Calculated properties

A complex of Hf-site W and O-site C (W(Hf)–C(O)) in ordered Hf0.5Zr0.5O2 (Pc) (polar orthorhombic phase, Hf and Zr in alternate (001) planes, charge +1, spin 1/2, on the O site with 2 Hf and 1 Zr at a mean 2.11 Å, about C1 symmetry, nucleus: W with 1 C at 1.85 Å and 6 O at 1.99 to 2.28 Å, part of the defect, 1.85 Å from the atom with the most spin) was studied in PBEsol on HSE06 geometries (remark: transition-metal guests' couplings missed their lab check; this charge is never the stable one; the orbital term is left out, and may be large; the isotropic part lacks core polarization), where its axial part b of the tungsten-183 hyperfine interaction (A∥ = a_iso + 2b) equals -8.98 MHz.
A complex of Hf-site W and Hf-site Al (W(Hf)–Al(Hf)) in monoclinic HfO2 (P2_1/c) (charge -1, spin 1, about C1 symmetry, nucleus: W with 7 O at 2.04 to 2.20 Å, part of the defect and with the most spin) was studied in hybrid DFT (HSE06) (remark: transition-metal guests' couplings missed their lab check; the orbital term is left out, and may be large; the isotropic part lacks core polarization; in a test radical the isotropic part was over 25% off the all-electron value), where its axial part b of the tungsten-183 hyperfine interaction (A∥ = a_iso + 2b) equals -9.55 MHz.